{"formula": "N2H4* → 2 NH2* on PF3-precovered Rh(111) (3.0 PF3/nm²)", "case": "cell cross-section 1.01 nm^2", "xc": "rev-vdW-DF2", "remark": "this method missed its lab check on clean surfaces' barriers", "activation energy from the adsorbed reactant [eV]": 0.53, "E_TS − E(separately adsorbed products) [eV]": 1.70, "ΔE_TS relative to the clean surface (gas-phase reference for both) [eV]": -0.11}
{"formula": "Pd(111) (clean surface)", "case": "Si atom (in ClSi; bonded to Cl, and to 3 Pd of the surface) of reacted Si2Cl6 (split into Cl3Si (on Pd), 2 × Cl (on Pd) and ClSi (on Pd)), areal coverage of 0.95 per square nanometer", "xc": "RPBE ΔSCF on r²SCAN+rVV10 geometries", "remark": "not checked against measurements; other products may be lower", "E_B(Si 2p3/2) + Φ(adsorbate-free surface) − E_B(Si 2p3/2, Si bonded to 3 Cl and Si in Si2Cl6 gas) [eV]": -3.86}
{"formula": "SiFCH3* → CH3* + SiF* on Pt(111)", "xc": "rev-vdW-DF2", "remark": "this method missed its lab check", "activation energy from the adsorbed reactant [eV]": 0.54}
{"formula": "β-Ga2O3", "case": "substitutional Se on the O site, O site surrounded by 3 Ga atoms averaging 1.91 Å away, m_tot(q = +3) = 1 μB, m_tot(q = +2) = 0 μB", "xc": "HISS", "remark": "one charge is never the lowest (negative U); such values missed their lab check", "vertical emission energy for radiative capture of an electron by the defect in charge state +3 [eV]": 2.81, "vertical optical ionization energy, electron to the conduction band, initial charge state +2 [eV]": 5.29}
{"formula": "a-In-Ga-Zn-O (In:Ga:Zn = 1:1:2) containing an O_i defect", "xc": "HSE06", "remark": "a learned potential made the glass; not checked against measurements; it may sooner change its charge at most sites; a lower hop is often missed", "standard deviation over sites of the lowest single-hop barrier (charge 0, the O-O bond passes to another pair of O) [eV]": 0.21}
{"formula": "thermal ALD of NiSi on Ni/Si-terminated NiSi(010) (axes b < a < c) from NiCp2, then SiH3N(CH3)2", "case": "doses: 10 Pa for 2 s then 100 Pa for 10 s, with 5 s purges", "xc": "a mean-field microkinetic model on rev-vdW-DF2 (worse than guessing on published processes)", "remark": "this model missed its lab check; growth from the precursor alone may be false; the model has no sink for the precursor's carbon, so any that stays limits growth; no growth of NiSi, with solid SiC favoured; that may be false, as this functional puts deposition too far uphill", "net Ni GPC at 100 °C [atoms/nm²]": 0.0087, "net Si GPC at 100 °C [atoms/nm²]": 0.017}
{"formula": "ferroelectric Pca2_1 Hf0.5Zr0.5O2(001) film sandwiched between Mo(110) electrodes under short-circuit conditions", "case": "8 cation planes thick, ordered alloy, bcc Mo strained to fit the film, abrupt single-domain model, polarization counted from cubic fluorite, polarized from bottom to top, with one O vacancy between cation planes 7 and 8 from the bottom, on a site that is threefold in the bulk, one per 79 Å², neutral cell", "xc": "RPBE on r²SCAN+rVV10 geometries", "remark": "not checked against measurements", "uncorrected energy cost of creating a vacancy, taking O2 at 0 K as the reference state [eV]": 5.41}
{"formula": "product complex of the gas-phase protolysis Ti(N(CH3)2)3Cp + HI → Ti(N(CH3)2)3I + CpH", "case": "multiplicity = 1", "xc": "ωB97X-D3(BJ)", "entropy difference ΔS vs. free reactants (298 K, 1 bar) [J/(mol K)]": -113.7, "net charge of the first reactant fragment from Hirshfeld population analysis [e]": 0.18}
{"formula": "wurtzite GaN", "sg": "P63mc", "case": "substitutional Si on the N site, neutral defect, S = 1/2, directionally averaged", "xc": "r²SCAN + T-matrix and Boltzmann transport", "remark": "this method missed its lab check; leaves out scattering by the defect's spin or reorientation; the change in the bonds probably reaches beyond the atoms calculated", "defect concentration n_d that lowers κ_L by 10% at 300 K [per cm³]": 2.7e+18, "defect concentration n_d that lowers κ_L by 50% at 300 K [per cm³]": 3.7e+19}
{"formula": "otherwise clean InP(110) surface", "case": "reaction AsH2* + H* → AsH* + H2(g) (elimination from an adsorbed fragment; the group's H leaves with the other site's H, and its As atom bonds to that site) at two bonded surface atoms (In-AsH2 and P-H), periodic surface cell, 1.47 nm²", "xc": "rev-vdW-DF2//r²SCAN+rVV10", "remark": "not checked against measurements; the surface rearranged as it relaxed", "E_rxn to fully separated products [eV]": 0.84, "reaction energy to the adsorbed products, before desorption [eV]": 0.80, "desorption energy of the gaseous product [eV]": 0.04}
{"formula": "RuAl", "sg": "Pm-3m", "case": "vacancy-mediated migration of Ga, at a Ru lattice site with a paired Ru vacancy, rich limits bounded by the pure elements or by spontaneously forming vacancies, no competing compounds included", "xc": "r2SCAN", "remark": "this method missed its lab check; an upper bound; diffusion in real samples may be far faster", "diffusion activation energy at the equilibrium vacancy concentration under Ru-rich conditions [eV]": 3.92, "diffusion activation energy at the equilibrium vacancy concentration under Al-rich conditions [eV]": 2.50}
{"formula": "single Sr atom on freestanding 1H-MoTe2 monolayer with one Te vacancy in the top Te layer", "xc": "r²SCAN+rVV10", "remark": "this method missed its lab check", "E_sheet + E_free atom − E_sheet+atom at the most stable site [eV]": 4.10, "E_TS − E_free atom for penetration through the sheet [eV]": 0.56, "energy relative to bulk Sr at its deepest site [eV]": -2.12, "transition-state energy for passing through the sheet, relative to bulk Sr [eV]": 2.54, "most favourable site energy, adatom on the perfect sheet taken as zero [eV]": -2.68, "saddle-point energy for permeation through the sheet, relative to an adatom on the pristine sheet [eV]": 1.98}
{"formula": "the reaction Si2H6* → SiH3SiH2* + H* on Si-terminated CoSi2(111) precovered with 9.9 Cl per nm²", "case": "1.12 nm² cell", "xc": "harmonic transition-state theory on RPBE//rev-vdW-DF2", "remark": "the layer has a lower arrangement that the search missed; the surface itself rearranges; the layer rearranges into a higher form than its reference, and a lower one may exist; may include a further rebuilding of the surface; a lower path may have been missed", "log10 of the reactive sticking probability at 300 °C, assuming no blocking by the layer": -28.9}
{"formula": "V_Si near the HfO2/Si(001) interface", "case": "0.3 Å into the Si from interface 2, the lower (001) face of Si against HfO2, at a site bonded to 2 O + 2 Si", "xc": "HSE06", "remark": "one site in one model; one charge is only metastable; the defect moves or rebonds away from this site; includes a wider rearrangement of the stack; this method missed its lab check; includes rebonding", "mass-weighted distortion ΔQ (+1/0) [amu^½ Å]": 23.5}
{"formula": "amorphous In-Zn oxide (In:Zn = 1:5)", "case": "Zn atom (bonded to 4 O; 2.64 Å from the defect) at an O vacancy holding one H (charge -1; as H on metal; the missing O was bonded to 4 Zn; nearest metals Zn at 1.7 Å, Zn at 1.8 Å, Zn at 1.9 Å, Zn at 2.1 Å and Zn at 3.2 Å)", "xc": "HSE06 on r²SCAN geometries", "remark": "such values missed their lab check; a learned potential made the glass; it may ionize in a larger cell; metals trap two of the electrons, and in HSE06 such forms are almost never as stable as charge +1", "⁶⁷Zn NQCC (C_Q) [MHz]": 17.3}
{"formula": "atomic H adsorbed on Al/Ni-terminated NiAl(110) precovered with 2.4 dmap per nm²", "case": "1.64 nm² cell, dmap: 1-dimethylamino-2-propoxide", "xc": "rev-vdW-DF2", "remark": "the layer rearranges into a lower form than its reference", "net Bader charge of the adsorbate [e]": -0.44, "adsorption-induced work function change [eV]": -0.03, "wavenumber of the stiffest harmonic adsorbate mode [cm-1]": 1221}
{"formula": "corundum (Al2O3)", "case": "pair made of Cu at an interstitial site and substitutional Ga on the Al site, charge 0, spin 1/2, about C3 symmetry, nucleus: O with 4 Al at 1.81 to 1.99 Å, 4.33 Å from the atom with the most spin, mean of 3 alike", "xc": "r²SCAN on HSE06 geometries", "remark": "this charge is never the stable one; in a test radical the isotropic part was over 25% off the all-electron value", "¹⁷O isotropic hyperfine coupling constant [MHz]": -7.94, "electron–nuclear dipolar coupling constant T for ¹⁷O (A∥ = A_iso + 2T) [MHz]": -0.77}
{"formula": "pristine (0001) facet of β-phase Si3N4", "case": "C atom (in CO; bonded to O, and to N and Si of the surface) of reacted Mo(CO)6 (split into C5MoO5 (on N and Si) and CO (on N and Si)), areal coverage of 0.67 per square nanometer", "xc": "r²SCAN on r²SCAN+rVV10 geometries", "remark": "the surface is metastable, as it has a lower form; other products may be lower; less sure, as electrons probably drifted into a level that the hole pulls down", "C Bader charge (core-hole state, incl. hole charge) [e]": 0.06, "ΔN_Bader of the adsorbate (core-hole state minus ground state, overestimates charge transfer)": 0.96}
{"formula": "Sb", "sg": "R-3m", "case": "cleavage on the (0001) plane, A7 structure, cut between atomic planes 2.37 Å apart", "xc": "r²SCAN+rVV10 on r²SCAN geometries", "remark": "not checked against measurements", "relaxed work of separation W_sep in the 1×1 surface cell (both surfaces combined) [J/m2]": 0.593, "ideal work of separation W_sep to create two unrelaxed surfaces [J/m2]": 0.590, "rigid-block cohesive strength estimated at the separation of maximum traction in r2SCAN [GPa]": 2.41}
{"formula": "Cu", "sg": "Fm-3m", "case": "ordered alloy with Si on 1 of 16 Cu sites, neutral Cu15Si cell of symmetry Im-3m, in tension along [110], other stresses relaxed", "xc": "r2SCAN", "Cauchy stress at 1% tensile strain [GPa]": 1.41, "Cauchy stress at 2.5% tensile strain [GPa]": 3.07, "Cauchy stress at 5% tensile strain [GPa]": 4.71, "Cauchy stress at 6.2% tensile strain [GPa]": 5.03, "Cauchy stress at 6.9% tensile strain [GPa]": 5.05, "Cauchy stress at 7.5% tensile strain [GPa]": 5.03}
{"formula": "perovskite cell of 8 BaTiO3 units with co-substitution of 6 Ba by Ca and 6 Ti by Hf", "case": "unstressed Cc phase, one quasi-random configuration, a ≤ b ≤ c in the pseudocubic frame", "xc": "LDA", "remark": "not checked against measurements", "lattice constant a [Å]": 3.948, "cell parameter along the b axis [Å]": 3.948, "lattice parameter c [Å]": 3.971, "unit-cell volume per formula unit (V/Z) [Å³]": 61.90}
{"formula": "Si(111)-H surface", "case": "neutral Te atom on Si's site, periodic surface cell, 1.15 nm²", "xc": "HSE06-D3(BJ)//r²SCAN+rVV10", "remark": "r2SCAN+rVV10 missed its lab check; includes a rearrangement of the surface", "segregation energy E(L2) − E(L8) [eV]": -0.43, "8th-to-3rd-layer segregation energy (negative if favourable) [eV]": -0.07}
{"formula": "amorphous Al3O3N", "case": "reaction Al-O + HBr → Al-Br + H-O of one molecule with one Al-O bond, at one 1.84 Å bond picked as typical, with the attacked Al bonded to 4 O and 1 N, and the leaving O to 3 Al at angles of 95° and 122° to the bond", "xc": "PBE0-D3(BJ) on r²SCAN+rVV10 geometries", "remark": "barely checked against measurements; a learned potential made the glass; other bonds change too; probably about 0.2 eV too low, to judge by coupled cluster on molecules; the search is unsure in glasses with a metal; the attacked bond doesn't fully break", "barrier height ΔE‡ relative to the infinitely separated molecule and glass [eV]": 4.01, "barrier to reaction from the molecule's energetically most favourable state beside the bond [eV]": 0.47}
{"formula": "bixbyite In2O3", "case": "pair made of an In vacancy and substitutional Zr on the In site, charge -1, spin 1/2, on the In site with 6 O at a mean 2.18 Å and the In site with 6 O at a mean 2.19 Å, about C1 symmetry, nucleus: In with 6 O at 2.06 to 2.30 Å, 2.3 Å from the atom with the most spin", "xc": "PBEsol on HSE06 geometries", "remark": "this charge is never the stable one; the isotropic part lacks core polarization", "¹¹⁵In isotropic hyperfine constant [MHz]": -131, "axial hyperfine parameter b for indium-115 (with A∥ = a + 2b) [MHz]": -2.15}
{"formula": "amorphous oxide with a metal composition of In:Ga:Zn = 1:3:2", "case": "O atom (bonded to 1 In and 2 Ga; 2.86 Å from the defect) at an O vacancy (charge +2; the missing O was bonded to 2 Ga and 1 Zn; nearest metals Ga at 1.9 Å, Zn at 2.1 Å, Ga at 2.6 Å, Ga at 3.2 Å and Zn at 3.3 Å)", "xc": "r2SCAN", "remark": "not checked against measurements; a learned potential made the glass; without the cell's charged background, about 0.2 eV higher per unit of positive charge; with the core hole its sign may differ", "initial-state O 1s core-level shift (CLS) from the mean O binding energy in the defect-free film [eV]": -0.03, "initial-state O 1s core-level shift (CLS) from the same atom's binding energy in the pristine structure [eV]": 0.25}
{"formula": "monoclinic ZrO2", "sg": "P21/c", "case": "pair made of substitutional Nb on the Zr site and substitutional C on the O site, charge -2, spin 1/2, on the O site with 4 Zr at a mean 2.21 Å, about C1 symmetry, nucleus: Nb with 1 C at 2.02 Å and 6 O at 2.10 to 2.33 Å, part of the defect and with the most spin", "xc": "PBEsol on HSE06 geometries", "remark": "transition-metal guests' couplings missed their lab check; much of the isotropic part may be the PAW potential's error; the PAW potential put a test molecule's isotropic part far off; the orbital term is left out, and may be large", "⁹³Nb isotropic hyperfine coupling constant [MHz]": -136}
{"formula": "amorphous Ga-Zn oxide (Ga:Zn = 5:1)", "case": "Ga atom (bonded to 5 O; 3.96 Å from the defect) at an O vacancy (charge 0; the missing O was bonded to 3 Ga; nearest metals Ga at 1.2 Å, Ga at 1.7 Å, Ga at 2.6 Å, Ga at 3.1 Å and Ga at 3.1 Å)", "xc": "r2SCAN", "remark": "such values missed their lab check; a learned potential made the glass; includes a lasting rearrangement of the glass", "nuclear quadrupole coupling constant C_Q of ⁷¹Ga [MHz]": -18.6, "η (EFG)": 0.82}
{"formula": "CF2 on the fluorinated rutile GeO2(110) surface carrying 5.6 terminal and 5.6 bridging F atoms per nm²", "case": "coverage 0.93 × 10¹⁴ cm⁻², molecular state", "xc": "ωB97M-V//r²SCAN+rVV10", "remark": "not checked against measurements; depends on the slab's thickness; at best metastable, as a reacted form is lower in r2SCAN+rVV10", "binding energy to the surface (negative if bound) [eV]": -0.26}
{"formula": "NbSi2", "sg": "P6222", "case": "pair made of a Nb vacancy and H at an interstitial site", "xc": "r2SCAN", "relaxation volume V_rel calculated with a supercell of 243 lattice sites [Å³]": -2.7, "nearest defect atom–Si distance [Å]": 1.77, "distance from the H defect atom to the center of the vacant site [Å]": 1.71, "Bader net charge of the hydrogen atom forming the defect [e]": -0.54}
{"formula": "amorphous In-Ga-Zn oxide (In:Ga:Zn = 1:2:1)", "case": "O atom (bonded to 2 In, 1 Ga and 1 Zn; 3.49 Å from the defect) at interstitial H (charge -1; as a hydroxyl; nearest metals In at 2.5 Å, Zn at 2.6 Å, In at 2.7 Å, In at 2.7 Å and Zn at 2.8 Å)", "xc": "LAK on r²SCAN geometries", "remark": "such values missed their lab check; a learned potential made the glass; it may ionize in a larger cell; metals trap two of the electrons, and in HSE06 such forms are almost never as stable as charge +1; includes a lasting rearrangement of the glass; the sign means little, as η is near 1", "NQCC C_Q for ¹⁷O [MHz]": 2.46}
{"formula": "bare (110) face of Mo", "case": "one impact of a neutral 50 eV Ar atom, launched straight down at a 0 K slab, toward a spot 0.1 Å from the highest Mo atom, on a line 0.10 Å from a top Mo and 1.47 Å from another Mo 2.1 Å below the top, depths counted down from the highest host atom, negative values lying above it", "xc": "r²SCAN molecular dynamics", "remark": "one trajectory, not a mean", "depth z of the projectile 0.8 fs into the simulation [Å]": -4.17, "depth z of the projectile 5 fs into the simulation [Å]": -3.52, "depth z of the projectile 9.2 fs into the simulation [Å]": -2.87, "depth z of the projectile 13.4 fs into the simulation [Å]": -2.22, "depth z of the projectile 17.8 fs into the simulation [Å]": -1.58, "depth z of the projectile 21.9 fs into the simulation [Å]": -1.21}
{"formula": "reaction Si2H6* → 2 SiH3* on Ru/Si-terminated CsCl-type RuSi(110) precovered with 2.1 tmm per nm²", "case": "0.97 nm² cell, tmm: trimethylenemethane", "xc": "harmonic transition-state theory on r²SCAN+rVV10//rev-vdW-DF2", "remark": "the same calculation in rev-vdW-DF2 missed its lab check on clean surfaces' barriers; an adsorbate has partly split; it may split as it lands", "base-10 logarithm of the forward reaction rate constant in s⁻¹ at 200 °C": 3.1, "base-10 logarithm of the forward reaction rate constant in s⁻¹ at 300 °C": 4.9, "base-10 logarithm of the forward reaction rate constant in s⁻¹ at 400 °C": 6.2}